Within r²SCAN+rVV10, a (100)-oriented tetragonal AgLi₂AsS₄ surface in I4̄2m, #121 (slab thickness = 13.9 Å) is found to have an electron affinity of 4.61 eV.
Within BLYP, the (11-20) surface of K2PbSnAs2 in P3m1 (10.5 Å film) is found to have an electron affinity of 2.88 eV.
a (110)-oriented tetragonal AlAgO₂ surface in I4̄2d, #122 (slab thickness = 5.2 Å) was studied in r²SCAN+D3(BJ), where its electron affinity equals 4.03 eV.
a (112̄0)-oriented rhombohedral AgNa₄Cl₅ surface in R3̄m, #166 (slab thickness = 5.9 Å) was studied in r²SCAN, where its electron affinity equals 2.00 eV.
Within LDA, a sheet of W3MoS7Se in Pm (2 layers) (remark: doubtful) is found to have an electron affinity of 4.16 eV.
Within r²SCAN, a 2D slab of CuB₂C₈N₈ is found to have an electron affinity of 7.42 eV.
a (100)-oriented tetragonal BiLaO₂Te surface in I4mm, #107 (slab thickness = 8.1 Å) was studied in HSE03, where its electron affinity equals 2.19 eV.
The (11-20) surface of CsTlTe in P3m1 (7.5 Å film) was studied in TASK, where its electron affinity equals 0.92 eV.
The (010) surface of Cs2Cu2SSe in Amm2 (5.4 Å film) was studied in HSE12s, where its electron affinity equals 0.78 eV.
a (112̄0)-oriented hexagonal PdLaP surface in P6₃/mmc, #194 (slab thickness = 4.2 Å) was studied in r²SCAN+SOC, where its electron affinity equals 3.01 eV.
Within HSE06, the (10-10) surface of LiRhSe2 in P-3m1 (6.5 Å film) is found to have an electron affinity of 5.15 eV.
Within r²SCAN, a (110)-oriented tetragonal AlLiSe₂ surface in I4̄2d, #122 (slab thickness = 10.3 Å) is found to have an electron affinity of 3.18 eV.
Within PBEsol, a (001)-oriented monoclinic Y₂OS₂ surface in P2₁/c, #14 (slab thickness = 10.1 Å) is found to have an electron affinity of 3.53 eV.
Br on the Cl site in a sheet of GaTaOCl₄ (1 out of 16) was studied in PBEsol, where its electron affinity equals 5.03 eV.
A (110) slab of MnInI₃ (slab thickness of about 8 Å, indexed in the ordered cell, I atoms nearest the surface replaced with Br) was studied in HSE06, where its electron affinity equals 3.30 eV.
Within HLE17, a (001) film of RhAsTe (about 12 Å thick) is found to have an electron affinity of 5.71 eV.